Relaxed structures from a DFT study of an O vacancy near the interface of amorphous ZrO2 on amorphous SiO2

They can include metastable forms and reference structures, such as a clean host or a free molecule. Learned potentials proposed many of the starting structures, and made any amorphous part.

A periodic cell (O149Si35Zr40, charge +2), relaxed in HSE06:
224
Lattice="11 0 0 0 11 0 0 0 24.5741" pbc="T T T"
O 7.046 3.255 0.036
Si 8.296 2.221 0.173
Zr 8.082 7.431 0.189
Zr 3.357 10.755 0.259
O 1.449 3.265 0.482
O 0.998 8.738 0.588
Zr 4.298 7.53 0.924
O 7.77 0.974 1.113
O 9.468 2.917 1.085
Zr 10.921 4.458 1.179
O 6.184 8.049 1.172
O 1.7 0.364 1.325
Zr 10.85 10.33 1.307
O 8.975 9.206 1.415
Zr 7.01 10.011 1.481
O 4.08 0.95 1.924
O 3.572 9.333 1.883
O 8.67 6.54 2.001
Zr 2.425 2.183 2.056
O 0.758 5.786 2.35
O 3.408 6.713 2.524
O 10.393 0.758 2.64
O 4.074 3.423 2.687
O 0.131 9.006 2.934
Zr 5.63 2.019 2.965
O 7.293 3.155 2.95
O 5.821 10.859 3.03
Zr 9.133 2.082 3.199
O 9.705 4.25 3.217
O 1.084 3.178 3.263
Zr 1.569 7.603 3.293
Zr 9.241 8.216 3.332
O 7.402 9.04 3.264
Zr 7.853 5.173 3.381
Zr 3.672 10.455 3.55
Zr 4.005 5.198 3.844
O 5.938 5.608 3.768
O 2.445 1.035 3.897
O 8.104 0.64 4.28
Zr 0.312 4.954 4.392
O 10.829 7.059 4.396
O 2.693 8.786 4.481
O 8.268 6.73 4.618
O 2.136 5.961 4.667
O 5.287 1.765 4.805
Zr 6.664 10.012 4.891
Zr 1.141 1.944 5.141
O 10.003 2.349 5.14
O 4.667 10.158 5.239
O 9.171 9.121 5.27
O 3.832 3.901 5.425
O 7.604 4.441 5.548
O 6.102 8.148 5.604
O 0.27 0.154 5.726
O 4.415 6.3 5.705
O 1.267 3.861 5.799
Zr 9.175 0.323 6.038
Zr 6.508 6.216 5.978
O 10.148 5.298 6.078
Zr 9.744 7.332 6.235
Zr 4.078 8.401 6.262
Zr 4.407 2.263 6.565
O 2.389 1.642 6.743
Zr 9.057 3.63 6.711
Zr 2.715 5.171 6.714
O 7.271 10.666 6.694
O 8.384 1.809 7.153
O 8.069 6.818 7.249
O 0.413 8.041 7.156
Zr 0.799 10.066 7.307
O 2.754 9.717 7.433
O 4.867 0.553 7.633
O 3.112 7.025 7.571
O 5.93 2.879 7.75
O 9.773 10.368 7.786
O 3.412 3.678 8.041
O 5.043 8.737 8.004
O 0.003 3.064 8.083
O 1.215 5.501 8.12
O 5.845 5.777 8.163
Zr 6.766 0.946 8.299
O 8.775 4.247 8.589
Zr 1.781 2.226 8.7
O 0.883 0.43 8.789
Zr 1.615 7.409 8.9
Zr 7.799 6.06 9.148
Zr 3.992 10.344 9.089
Zr 5.094 4.002 9.421
Zr 10.803 4.619 9.382
O 9.79 6.474 9.443
Zr 4.861 7.366 9.471
O 3.332 1.28 9.639
O 0.371 8.932 9.646
O 8.39 1.132 9.702
O 6.059 10.445 9.694
O 3.143 8.491 9.766
Zr 10.05 10.8 9.804
O 6.889 7.612 9.94
O 3.806 5.758 10.052
O 5.937 2.213 10.21
O 6.852 4.634 10.331
O 1.351 3.517 10.403
O 1.079 6.274 10.62
Zr 7.938 2.891 10.719
O 9.032 9.276 10.763
O 9.808 3.7 11.012
Zr 10.407 7.693 11.071
Zr 7.02 9.371 11.146
O 10.795 0.934 11.181
O 3.953 3.63 11.168
O 5.079 8.329 11.431
O 3.862 10.571 11.42
Zr 4.181 1.655 11.579
Zr 2.573 5.069 11.628
Zr 0.213 2.596 12.075
O 8.974 6.662 12.076
O 7.342 10.924 12.261
Si 4.168 9.302 12.375
O 2.334 1.879 12.503
O 7.877 2.432 12.587
O 0.376 7.927 12.731
O 5.45 1.575 13.057
O 0.996 4.347 13.12
O 7.267 8.224 13.14
Si 7.015 1.192 13.2
O 3.469 5.907 13.163
O 2.952 8.693 13.237
Si 8.408 7.088 13.508
O 5.24 9.755 13.538
O 0.292 1.86 13.924
Si 1.835 1.422 14.012
O 2.007 10.859 14.182
Si 0.078 7.65 14.29
Si 6.166 8.677 14.303
O 9.633 4.193 14.432
O 7.73 5.914 14.374
Si 4.313 6.06 14.533
O 5.346 7.326 14.544
O 9.478 7.854 14.457
Si 0.226 4.599 14.577
Si 2.341 9.364 14.598
O 7.478 0.887 14.707
O 5.06 4.638 14.76
O 0.43 6.175 14.794
O 2.77 2.18 15.062
O 0.994 8.668 15.127
Si 8.406 4.791 15.337
O 7.043 9.375 15.461
O 3.413 9.338 15.807
O 7.212 3.841 15.911
O 0.703 3.892 15.938
O 3.47 6.329 15.905
Si 7.637 10.849 15.912
Si 5.595 3.95 16.134
O 4.914 2.509 16.445
O 9.157 10.907 16.484
Si 3.372 2.038 16.556
O 9.149 5.445 16.614
O 0.263 1.469 17.016
O 6.715 0.306 17.143
O 3.086 0.554 17.096
Si 0.865 2.981 17.255
Si 3.342 9.988 17.29
O 5.087 4.887 17.372
Si 4.215 6.263 17.353
O 2.461 2.957 17.531
Si 9.99 0.676 17.648
O 5.32 7.427 17.584
O 4.703 9.909 18.093
Si 8.918 5.732 18.179
O 2.325 9.118 18.201
O 9.132 1.818 18.448
O 7.631 6.627 18.352
Si 6.156 10.458 18.375
O 3.12 6.537 18.511
O 0.113 3.539 18.581
Si 6.457 7.61 18.718
O 7.028 9.126 18.687
O 10.177 6.519 18.792
O 10.4 10.602 18.797
O 8.657 4.353 18.975
Si 9.676 3.139 19.221
Si 2.586 7.896 19.242
O 6.106 0.415 19.651
O 1.228 7.548 19.982
Si 10.682 7.217 20.14
O 5.932 7.216 20.204
Si 9.947 10.211 20.3
O 3.616 8.376 20.419
O 9.912 8.608 20.462
O 8.491 10.788 20.672
O 9.769 2.908 20.838
Si 7.098 0.552 20.887
O 7.307 2.119 21.143
Si 4.75 7.572 21.238
O 10.479 6.199 21.404
O 10.991 10.884 21.354
Si 8.536 2.847 21.876
O 4.055 6.246 21.853
O 6.347 10.942 22.174
O 8 4.288 22.375
O 5.418 8.472 22.44
Si 0.52 0.316 22.797
O 1.133 1.833 22.773
O 2.765 4.053 22.878
O 5.365 4.257 22.906
Si 10.758 6.563 22.95
O 1.143 7.455 22.885
Si 4.006 5.125 23.016
O 1.805 10.258 23.145
O 8.869 1.998 23.242
Si 6.148 9.722 23.161
Si 6.841 4.442 23.5
O 9.581 7.466 23.548
Si 2.172 2.747 23.618
Si 1.709 8.67 23.737
O 7.49 9.275 23.938
O 10.543 0.033 24.03
O 10.86 5.317 24.005
O 3.302 8.63 24.049
O 7.047 5.872 24.195
O 3.278 1.756 24.254
O 3.967 5.888 24.44
O 5.363 10.359 24.482

A periodic cell (O149Si35Zr40, charge +1, net moment 1 μB), relaxed in HSE06:
224
Lattice="11 0 0 0 11 0 0 0 24.5741" pbc="T T T"
O 7.126 3.329 0.063
Si 8.319 2.225 0.173
Zr 8.103 7.444 0.214
Zr 3.448 10.787 0.212
O 1.573 3.199 0.476
Zr 4.33 7.533 0.916
O 1.046 8.715 0.888
O 9.563 2.824 1.05
O 7.714 1.037 1.145
O 6.216 8.062 1.122
Zr 0.042 4.395 1.252
O 1.85 0.353 1.366
O 8.964 9.245 1.464
Zr 7.031 10.017 1.491
Zr 10.929 10.604 1.62
O 4.173 1.024 1.848
O 3.733 9.367 1.874
O 8.635 6.555 2.028
Zr 2.48 2.207 2.126
O 0.728 5.928 2.286
O 3.412 6.746 2.503
O 4.159 3.459 2.659
Zr 5.689 2.057 2.948
O 0.083 1.204 3.002
O 7.366 3.157 2.959
Zr 9.173 1.949 3.091
O 9.795 4.249 3.143
O 0.048 9.207 3.105
O 5.865 10.898 3.058
O 1.314 3.493 3.188
Zr 1.503 7.719 3.167
Zr 9.182 8.24 3.33
O 7.308 8.96 3.252
Zr 7.895 5.131 3.394
Zr 3.732 10.484 3.516
Zr 3.988 5.222 3.808
O 5.955 5.579 3.762
O 2.621 1.148 3.952
O 8.227 0.501 4.187
Zr 0.332 5.055 4.354
O 10.815 7.135 4.359
O 2.689 8.836 4.398
O 8.26 6.723 4.627
O 2.132 6.03 4.651
O 5.38 1.817 4.811
Zr 6.684 9.973 4.889
Zr 1.048 1.948 4.983
O 9.933 2.342 5.16
O 4.682 10.153 5.228
O 9.056 9.117 5.29
O 3.785 3.905 5.387
O 7.622 4.438 5.543
O 6.085 8.133 5.608
O 0.234 0.158 5.671
O 1.202 3.852 5.747
O 4.409 6.289 5.68
Zr 6.498 6.198 5.942
Zr 9.149 0.364 6.044
O 10.144 5.345 6.052
Zr 9.708 7.357 6.224
Zr 4.056 8.39 6.216
Zr 4.343 2.24 6.485
O 2.315 1.628 6.687
Zr 9.097 3.636 6.672
Zr 2.669 5.166 6.661
O 7.25 10.706 6.678
O 0.389 8.078 7.144
O 8.339 1.845 7.16
O 8.045 6.811 7.244
Zr 0.806 10.106 7.236
O 2.745 9.703 7.393
O 3.087 7.015 7.536
O 4.826 0.549 7.606
O 5.855 2.876 7.71
O 9.78 10.375 7.759
O 3.362 3.671 8.004
O 5.019 8.724 7.972
O 10.99 3.064 8.081
O 1.177 5.512 8.09
O 5.817 5.759 8.153
Zr 6.721 0.977 8.275
Zr 1.77 2.218 8.627
O 8.778 4.245 8.577
O 0.885 0.408 8.767
Zr 1.585 7.418 8.859
Zr 7.777 6.034 9.125
Zr 3.967 10.341 9.053
Zr 5.069 3.988 9.37
Zr 10.795 4.621 9.375
Zr 4.838 7.359 9.436
O 9.763 6.468 9.451
O 3.312 1.279 9.624
O 8.369 1.106 9.682
O 3.121 8.485 9.736
O 0.348 8.919 9.671
O 6.027 10.435 9.668
Zr 10.049 10.768 9.776
O 6.863 7.589 9.926
O 3.783 5.75 10.031
O 5.926 2.195 10.168
O 6.833 4.603 10.302
O 1.347 3.518 10.393
O 1.063 6.265 10.594
Zr 7.94 2.871 10.683
O 9.01 9.254 10.744
O 9.802 3.683 11.002
O 3.949 3.622 11.147
Zr 10.393 7.673 11.067
Zr 6.998 9.359 11.102
O 10.776 0.916 11.158
O 5.058 8.322 11.416
O 3.844 10.567 11.413
Zr 4.182 1.647 11.547
Zr 2.564 5.059 11.593
Zr 0.218 2.579 12.038
O 8.966 6.636 12.092
O 7.321 10.891 12.249
Si 4.155 9.297 12.362
O 2.339 1.866 12.492
O 7.875 2.402 12.554
O 0.379 7.884 12.728
O 5.452 1.56 13.04
O 0.962 4.333 13.113
O 7.253 8.208 13.127
Si 7.017 1.168 13.18
O 3.448 5.884 13.159
O 2.94 8.686 13.228
Si 8.397 7.083 13.513
O 5.22 9.745 13.537
O 0.284 1.845 13.898
Si 1.827 1.412 13.994
O 1.99 10.848 14.185
Si 0.071 7.624 14.284
Si 6.154 8.664 14.286
O 7.721 5.93 14.412
O 9.6 4.185 14.453
Si 4.294 6.051 14.525
O 5.326 7.317 14.531
O 9.473 7.856 14.451
Si 0.2 4.574 14.569
Si 2.328 9.351 14.589
O 7.512 0.859 14.684
O 5.049 4.634 14.767
O 0.406 6.15 14.809
O 2.755 2.167 15.056
O 0.986 8.645 15.119
Si 8.395 4.801 15.368
O 7.038 9.355 15.447
O 3.39 9.324 15.807
O 0.674 3.852 15.929
O 7.197 3.851 15.939
O 3.463 6.326 15.907
Si 7.635 10.826 15.902
Si 5.578 3.949 16.143
O 4.894 2.508 16.446
Si 3.354 2.03 16.55
O 9.134 10.857 16.543
O 9.149 5.444 16.647
O 0.239 1.431 17.038
O 6.674 0.3 17.098
O 3.081 0.545 17.094
Si 0.835 2.95 17.251
Si 3.325 9.978 17.287
O 5.062 4.878 17.384
Si 4.208 6.266 17.354
O 2.432 2.938 17.527
O 5.335 7.409 17.581
Si 9.974 0.642 17.697
O 4.689 9.887 18.084
Si 8.924 5.726 18.216
O 2.311 9.122 18.216
Si 6.139 10.458 18.346
O 9.097 1.8 18.449
O 7.653 6.644 18.381
O 3.117 6.553 18.513
O 0.081 3.517 18.572
Si 6.463 7.617 18.721
O 7.023 9.137 18.662
O 10.187 6.477 18.867
O 10.415 10.625 18.892
O 8.632 4.337 18.986
Si 9.648 3.117 19.223
Si 2.589 7.905 19.262
O 6.089 0.432 19.608
O 1.238 7.559 20.016
O 5.942 7.239 20.21
Si 10.701 7.199 20.205
O 3.629 8.377 20.429
Si 9.924 10.193 20.381
O 9.907 8.583 20.499
O 8.443 10.754 20.658
O 9.748 2.874 20.834
Si 7.061 0.538 20.865
O 7.28 2.102 21.129
Si 4.755 7.561 21.253
O 10.566 6.185 21.475
O 10.87 10.835 21.538
O 4.072 6.214 21.831
Si 8.51 2.824 21.868
O 6.298 10.897 22.123
O 7.998 4.277 22.348
O 5.415 8.439 22.475
O 1.072 1.813 22.811
O 2.776 4.029 22.846
O 5.38 4.241 22.929
Si 0.439 0.306 22.964
Si 4.013 5.105 23.013
Si 10.799 6.508 23.042
O 1.148 7.442 23.092
O 8.824 1.957 23.224
Si 6.19 9.694 23.151
O 1.693 10.222 23.316
Si 6.863 4.471 23.495
Si 2.208 2.696 23.57
O 9.607 7.414 23.589
O 7.554 9.275 23.892
O 3.354 1.652 24.001
Si 1.657 8.664 23.975
O 10.89 5.234 24.054
O 7.053 5.918 24.142
O 3.281 8.649 24.108
O 10.535 0.125 24.271
O 3.962 5.886 24.423
O 5.436 10.354 24.469

A periodic cell (O149Si35Zr40), relaxed in HSE06:
224
Lattice="11 0 0 0 11 0 0 0 24.5741" pbc="T T T"
O 7.175 3.687 0.113
Si 8.171 2.409 0.216
Zr 8.093 7.526 0.198
Zr 3.394 10.76 0.264
O 1.467 3.246 0.468
Zr 4.39 7.568 0.934
O 1.081 8.613 0.916
O 9.491 2.821 1.073
O 7.343 1.321 1.152
O 6.254 8.129 1.15
O 1.76 0.378 1.346
Zr 10.966 4.428 1.27
O 9.095 9.082 1.37
Zr 7.251 10.171 1.499
Zr 10.793 10.598 1.609
O 4.13 0.968 1.89
O 3.639 9.354 1.895
O 8.608 6.499 1.962
Zr 2.466 2.202 2.052
O 0.745 5.93 2.285
O 3.465 6.749 2.509
O 4.17 3.445 2.613
Zr 5.699 2.025 2.876
O 10.988 1.187 3.021
O 7.344 3.179 3.026
O 5.866 10.852 3.036
Zr 9.102 1.861 3.07
Zr 1.54 7.749 3.108
O 0.071 9.215 3.106
O 1.294 3.457 3.175
O 9.802 4.279 3.152
O 7.454 9.057 3.242
Zr 9.24 8.203 3.301
Zr 7.9 5.127 3.36
Zr 3.746 10.502 3.531
Zr 4.009 5.199 3.782
O 5.965 5.595 3.767
O 2.572 1.13 3.911
O 8.125 0.55 4.284
Zr 0.355 5.057 4.345
O 10.861 7.136 4.36
O 2.702 8.816 4.42
O 2.171 5.993 4.639
O 8.289 6.715 4.599
O 5.325 1.759 4.749
Zr 1.024 1.945 4.934
Zr 6.691 9.98 4.881
O 9.916 2.328 5.17
O 4.688 10.15 5.245
O 9.108 9.108 5.298
O 3.815 3.89 5.378
O 7.614 4.437 5.564
O 6.092 8.123 5.554
O 0.232 0.157 5.665
O 1.216 3.834 5.737
O 4.425 6.272 5.684
Zr 6.508 6.194 5.917
O 10.156 5.333 6.043
Zr 9.152 0.36 6.06
Zr 9.727 7.358 6.207
Zr 4.06 8.37 6.186
Zr 4.356 2.211 6.444
Zr 9.095 3.629 6.641
Zr 2.688 5.15 6.637
O 2.33 1.607 6.665
O 7.26 10.671 6.704
O 8.346 1.836 7.185
O 8.055 6.809 7.23
O 0.401 8.072 7.156
Zr 0.822 10.102 7.21
O 2.756 9.68 7.389
O 3.1 6.999 7.531
O 4.833 0.533 7.606
O 5.86 2.853 7.691
O 9.804 10.364 7.772
O 3.372 3.655 7.995
O 5.033 8.704 7.957
O 0.016 3.039 8.093
O 1.189 5.501 8.082
O 5.826 5.742 8.15
Zr 6.731 0.954 8.27
Zr 1.795 2.2 8.592
O 8.805 4.232 8.568
O 0.919 0.381 8.761
Zr 1.599 7.406 8.846
Zr 3.971 10.323 9.035
Zr 7.791 6.012 9.099
Zr 5.084 3.965 9.344
Zr 10.816 4.606 9.364
Zr 4.854 7.346 9.416
O 9.772 6.451 9.456
O 3.327 1.264 9.623
O 8.382 1.073 9.694
O 3.138 8.468 9.731
O 0.363 8.899 9.698
O 6.033 10.41 9.668
Zr 10.081 10.74 9.777
O 6.878 7.565 9.924
O 3.796 5.738 10.028
O 5.941 2.175 10.157
O 6.852 4.577 10.282
O 1.37 3.514 10.401
O 1.079 6.249 10.589
Zr 7.962 2.849 10.665
O 9.026 9.232 10.751
O 9.819 3.666 10.999
O 3.97 3.608 11.138
Zr 10.406 7.645 11.066
Zr 7.013 9.339 11.087
O 10.801 0.902 11.157
O 5.074 8.308 11.419
O 3.852 10.554 11.415
Zr 4.197 1.633 11.53
Zr 2.586 5.047 11.573
Zr 0.24 2.571 12.025
O 8.977 6.614 12.106
O 7.323 10.859 12.26
Si 4.167 9.284 12.358
O 2.361 1.858 12.496
O 7.889 2.376 12.54
O 0.394 7.842 12.735
O 5.463 1.547 13.034
O 0.96 4.317 13.133
O 7.259 8.191 13.133
Si 7.025 1.15 13.17
O 3.455 5.867 13.166
O 2.946 8.674 13.222
Si 8.404 7.068 13.519
O 5.218 9.73 13.547
O 0.296 1.832 13.893
Si 1.838 1.403 13.99
O 2.002 10.839 14.19
Si 0.078 7.599 14.289
Si 6.16 8.652 14.286
O 7.725 5.92 14.424
O 9.599 4.167 14.48
Si 4.297 6.041 14.531
O 5.333 7.305 14.542
O 9.482 7.842 14.457
Si 0.201 4.554 14.585
Si 2.334 9.337 14.581
O 7.514 0.853 14.684
O 5.052 4.624 14.781
O 0.403 6.13 14.836
O 2.755 2.159 15.064
O 0.993 8.63 15.114
Si 8.394 4.793 15.384
O 7.044 9.347 15.447
O 3.393 9.307 15.804
O 3.472 6.318 15.919
Si 7.639 10.82 15.9
O 0.668 3.84 15.956
O 7.197 3.843 15.958
Si 5.578 3.938 16.156
O 4.897 2.494 16.454
O 9.138 10.859 16.545
Si 3.357 2.017 16.553
O 9.137 5.445 16.665
O 6.684 0.287 17.105
O 3.09 0.531 17.094
O 0.243 1.418 17.053
Si 0.84 2.935 17.275
Si 3.332 9.962 17.282
O 5.054 4.86 17.399
Si 4.214 6.256 17.368
O 2.439 2.921 17.539
O 5.353 7.384 17.597
Si 9.974 0.633 17.708
O 4.703 9.863 18.066
Si 8.933 5.716 18.238
O 2.318 9.118 18.217
Si 6.149 10.435 18.346
O 7.654 6.616 18.44
O 9.109 1.79 18.475
O 3.125 6.556 18.527
O 0.102 3.486 18.614
O 7.035 9.116 18.667
Si 6.465 7.6 18.752
O 10.203 6.478 18.86
O 10.408 10.607 18.893
O 8.659 4.324 19.007
Si 9.663 3.1 19.265
Si 2.596 7.911 19.276
O 6.087 0.4 19.612
O 1.241 7.568 20.02
O 5.928 7.245 20.238
Si 10.704 7.197 20.207
O 3.632 8.401 20.436
Si 9.925 10.188 20.392
O 9.9 8.578 20.495
O 8.45 10.764 20.678
Si 7.063 0.554 20.865
O 9.735 2.869 20.881
O 7.27 2.13 21.058
Si 4.756 7.606 21.292
O 10.564 6.174 21.463
O 10.903 10.825 21.522
Si 8.446 2.867 21.868
O 4.05 6.276 21.883
O 6.297 10.975 22.144
O 7.948 4.347 22.263
O 5.434 8.52 22.47
O 1.119 1.777 22.812
O 2.759 4.051 22.875
O 5.359 4.269 22.897
Si 0.45 0.28 22.968
Si 3.996 5.136 23.045
Si 10.746 6.534 23.035
O 1.132 7.419 23.088
Si 6.166 9.783 23.191
O 8.635 2.044 23.272
O 1.682 10.183 23.349
Si 6.836 4.651 23.41
O 9.561 7.484 23.499
Si 2.174 2.726 23.612
O 6.954 6.158 23.891
O 7.553 9.419 23.938
Si 1.67 8.609 24
O 10.778 5.275 24.069
O 3.296 8.626 24.106
O 10.488 0.117 24.224
O 3.311 1.747 24.197
O 3.98 5.892 24.465
O 5.371 10.416 24.471
